Computed values

Within DFT-PBEsol, Au substituting for Cu in Cu2Al3 in P-3m1 (1 in 12) is found to have a substitution energy of -0.28 eV.

Within DFT-PBE, the (110) surface of NbP in I4_1md (4.7 Å thin film) is found to have a nearest-neighbor distance averaged over all atoms of 2.498 angstrom, a slab thickness d between the centres of the outermost atoms of 3.802 angstrom and a closest atom–atom distance of 2.462 angstrom.